{"compound": "a-InGaZnO4 obtained at a quenching rate of 270 K ps⁻¹", "system": "In atom (with a share of the trapped electrons; neighbours O at 2.14, 2.28, 2.29, 2.37 and 2.50 Å; nearest metal Zn at 2.75 Å; 2.65 Å from the defect) at interstitial H (charge -1; as a hydroxyl; nearest metals Zn at 2.4 Å, Ga at 2.4 Å, Ga at 2.5 Å, In at 2.7 Å and Zn at 2.7 Å)", "method": "DFT (r2SCAN)", "remark": "not checked against measurements; a learned potential made the glass; the structure isn't a minimum in HSE06; it may ionize in a larger cell; metals trap two of the electrons, and in HSE06 such forms are almost never as stable as charge +1; without the cell's charged background, about 0.2 eV higher per unit of positive charge; with the core hole its sign may differ", "initial-state In 1s core-level binding energy shift relative to the In average in the defect-free film [eV]": 0.14, "ΔEB(In 1s, initial state) with respect to the same site in the defect-free cell [eV]": -0.05}